According to r2SCAN, Na₅AmO₄ (space group Immm, No. 71) has a magnetization of 0.47 T and a spin polarisation at the Fermi level of 95 %.

At the r2SCAN+rVV10 level, Cs₃TlU₂Te₆ (space group C2/m, No. 12) shows a magnetization of 0.094 T and a spin polarisation at the Fermi level of 100 %.

At the r2SCAN level, CaCo₄As₂ (space group P4₂/mnm, No. 136) shows a magnetization of 0.76 T and a spin polarisation at the Fermi level of -39 %.

According to r2SCAN, La₆Fe₂In (space group Immm, No. 71) has a magnetization of 0.017 T and a spin polarisation at the Fermi level of 1 %.

According to r2SCAN+rVV10, Rb₄Ce₃NpTe₈ (space group R3̄m, No. 166) has a magnetization of 0.13 T.

According to r2SCAN+rVV10, Ca₆As₃O (space group Cmc2₁, No. 36) has a magnetization of 0.030 T and a spin polarisation at the Fermi level of 28 %.

According to r2SCAN+rVV10, Zr₃TeI₇ (space group P3m1, No. 156) has a magnetization of 0.089 T.

According to r2SCAN, Ag₄PdF₇ (space group P1, No. 1) has a magnetization of 0.068 T.

According to r2SCAN+rVV10, RbCuPuS₃ (space group Cmcm, No. 63) has a magnetization of 0.32 T.

According to r2SCAN+rVV10, TaV₂S₆ (space group P1̄, No. 2) has a magnetization of 0.19 T and a spin polarisation at the Fermi level of 55 %.

At the r2SCAN level, Li₃Mn₂ScSe₆ (space group C2/m, No. 12) shows a magnetization of 0.40 T and a spin polarisation at the Fermi level of 100 %.

According to r2SCAN, LaYCo₈B₂ (space group P6/mmm, No. 191) has a magnetization of 0.66 T and a spin polarisation at the Fermi level of -69 %.

At the r2SCAN level, Y₂MgFe₂ (space group Cmmm, No. 65) shows a magnetization of 0.42 T and a spin polarisation at the Fermi level of -29 %.

According to r2SCAN, B2 ZrCo (space group Pm-3m) has a magnetization of 0.35 T and a spin polarisation at the Fermi level of 56 %.

At the r2SCAN+U+rVV10 level, Fe₇Sb₁₀O₁₈Br₈ (space group P1̄, No. 2) shows a magnetization of 0.17 T.

According to r2SCAN, Li₅Cr₂N₅ (space group P1̄, No. 2) has a magnetization of 0.20 T and a spin polarisation at the Fermi level of 100 %.